DFT results

Na2SrS2 (P-3m1)
functional: DFT (r2SCAN)
formation energy: -1.7 eV/atom

FrCsPtH2 (P4/mmm), 2/2 superlattice
functional: vdW-DF2
formation energy: -0.4 eV/atom